First-principles data

[scalar-relativistic r²SCAN] isolated neutral H–Ti atom pair, lowest electronic state found: energy of the second-lowest electron configuration found relative to the lowest at r = 1.3 Å = 0.06 eV, energy of the second-lowest electron configuration found relative to the lowest at r = 1.4 Å = 0.05 eV
[HSE06 ΔSCF on r²SCAN geometries] In-Ga-Zn oxide (amorphous, 1:1:2 metal atomic ratio), In atom (neighbours O at 2.05, 2.14, 2.15, 2.16, 2.29 and 2.48 Å; nearest metal Zn at 2.98 Å), defect-free, quenched sample 5 (remark: not checked against measurements; a learned potential made the glass): EB(In 3d) − ⟨EB(In 3d, defect-free film)⟩ = -0.17 eV
[r2SCAN] L12 ScIn3: unit-cell edge length a = 4.492 Å; vs experiment: a = 4.477 Å (Cu3Au type)
[r²SCAN+rVV10//rev-vdW-DF2] CH3CH* → CH3C* + H* on Cu(111) (remark: the same calculation in rev-vdW-DF2 missed its lab check): forward barrier Ea,fwd, referenced to the adsorbed reactant = 0.74 eV
[LC-ωPBE] Si dangling bond backed by three C near the nitrided SiO2/4H-SiC interface on the polar faces, 0.7 Å into the 4H-SiC from interface 1, the Si face, (0001), of 4H-SiC against nitrided SiO2, total charge 0, reaction: Si• + HF → Si-F + H (remark: one path at one site in one model; the reactants have a lower arrangement; not checked against measurements): energy of the reaction-path starting point relative to the neutral dangling bond and HF at infinite separation = 0.19 eV
[HSE06] α-quartz SiO2 [P3221], P on O's site, charge 0, spin 1/2, about C1 symmetry, nucleus: O with 2 Si at 1.61 Å, 3.08 Å from the atom with the most spin: p-projected spin magnetization within the atom's PAW sphere = 0.011 electrons
[rev-vdW-DF2] bare monoclinic HfO2(001), ordered monolayer of the carboxylic acid C12H24O2 (R-COOH → RCOO* + H*, R = undecyl, H* on a surface anion), 3.79 molecules per nm², 1 per cell (remark: this kind of calculation missed its lab check; such changes were mostly too negative; includes a rearrangement of the surface): ΔΦ (vacuum level shift, no band bending) = -1.75 eV
[ωB97M-V//ωB97X-D3(BJ)] gaseous CH2=CMeCOOMe, name: methyl methacrylate (remark: the ion is at best metastable): adiabatic electron affinity (AEA) = -0.14 eV
[PBEsol] H/Si(110) (H-capped everywhere but the reacting site), band of the Si-H stretch of SiH3 bonded to Si (2 modes per cell) at the reacting site after the step Si2H6(g) → Si2H5* + H* (at two bonded surface atoms (bare Si and bare Si)), 1.3 nm² cell (remark: not checked against measurements; the product may have lower forms): IR band intensity per simulation cell (electric field along the surface normal) = 61 km/mol
[ωB97X-D3(BJ)] gaseous CClBrI, name: bromochloroiodomethyl radical: Hirshfeld spin population on the Br atom = 0.13, Hirshfeld spin population on the I atom = 0.12
[HSE06] wurtzite AlN [P63mc], Zn on Al's site, in its lowest form at each charge (remark: not checked against measurements): change in defect formation energy at -1.5% volumetric strain under hydrostatic deformation, charge state -1, Fermi level at the VBM = 83 meV, change in defect formation energy at +1.5% volumetric strain under hydrostatic deformation, charge state -1, Fermi level at the VBM = -83 meV, formation enthalpy change of the defect in charge state -1 with -2% equibiaxial strain in the (001) plane, Fermi energy at the valence-band edge = 325 meV, formation enthalpy change of the defect in charge state -1 with +2% equibiaxial strain in the (001) plane, Fermi energy at the valence-band edge = -353 meV, formation energy at -1% strain under [100] uniaxial stress relative to the unstrained crystal, charge state -1, energetically most favourable orientation, Fermi level at the valence band maximum = 63 meV, formation energy at +1% strain under [100] uniaxial stress relative to the unstrained crystal, charge state -1, energetically most favourable orientation, Fermi level at the valence band maximum = -65 meV
[transition-state theory on ωB97M-V//r²SCAN+rVV10] a-Si3N4 slab terminated by NH2 (4.3 nm⁻²) and NH (4.3 nm⁻²), reaction N-H* + Hf(NMe2)4 → N-Hf(NMe2)3* + HNMe2 (Hf(NMe2)4 = tetrakis(dimethylamido)hafnium) at a full inhibitor layer of benzotriazole (bound by benzotriazole + NH2* → C6H4N3* + NH3; 3.4 per nm²), less one molecule per cell,, 1.16 nm² cell, gas at 10 Pa (remark: not checked against measurements; its edge-sharing tetrahedra may be unusually reactive; one patch of a glass that a learned potential made; the slab has a lower form; with estimated vibrations): Arrhenius Ea of the reaction from the adsorbed state at 250 °C = 1.44 eV, common logarithm of the forward reaction rate coefficient (per second, from the adsorbed state) at 250 °C = -5.4, log10 kr (reverse reaction, kr in s⁻¹) at 250 °C = 11.1, log10 of the reaction probability per surface collision at 250 °C = -13.5
[rev-vdW-DF2] a 4-atom W cluster on monolayer MoS2, lowest form found, unreacted with the surface (remark: the same calculation in r2SCAN+rVV10 missed its lab check; rests on an intact structure that is metastable against reacting with the surface): −E_form per atom of the adsorbed cluster, relative to isolated adatoms (positive = stable) = 3.01 eV, energy cost of splitting off one atom as an isolated adatom = 5.27 eV, energy per atom relative to the bulk metal = 3.43 eV, energy released per atom on forming the adsorbed cluster from free gas-phase atoms (positive if exothermic) = 5.30 eV
[HSE06] V_O near the Si4O5N2/Si(001) interface, 1.3 Å into the amorphous Si4O5N2 from interface 2, at a site bonded to 2 Si, Fermi level at the VBM of Si, against O2 molecules (remark: one site in one model; not checked against measurements): formation energy of the defect with charge q = +2 = 6.58 eV, formation energy of the defect with charge q = +1 = 6.55 eV, formation energy of the defect with charge q = 0 = 4.89 eV
[r²SCAN+rVV10//rev-vdW-DF2] HCl adsorbate on Mo(110) (remark: the same calculation in rev-vdW-DF2 missed its lab check on binding energies; some starts fell apart, so it may be short-lived): free energy of adsorption with harmonic vibrational contributions at 200 °C and 10 Pa = 0.53 eV, free energy of adsorption with harmonic vibrational contributions at 300 °C and 10 Pa = 0.72 eV, free energy of adsorption with harmonic vibrational contributions at 400 °C and 10 Pa = 0.91 eV
[rev-vdW-DF2//r²SCAN+rVV10] otherwise clean Si(001) 2×1 surface with one C atom in the nearest equivalent outermost-layer site not bonded to the site, reaction SiH3* → SiH2* + H* (decomposition of an adsorbed fragment; the group's H moves to a surface Si atom that is three or more bonds from its site, and its Si atom bonds to a surface Si atom that is bonded to its site) at the two atoms of one dimer (Si-SiH3 and Si-H), 2.36 nm² cell (remark: r2SCAN+rVV10 missed its lab check on barriers; a bare dimer is flat rather than buckled in some state; a lower path may exist; a spin crossing wasn't calculated; a structure isn't fully relaxed; its electronic state is in doubt; the product isn't quite the equation's): reverse barrier relative to an intermediate state = 0.30 eV